Simulation summary

Sn(BF4)2 (P4/nnc) by DFT-r2SCAN => ¹¹⁹Sn Mössbauer quadrupole splitting ΔEQ 0.03 mm/s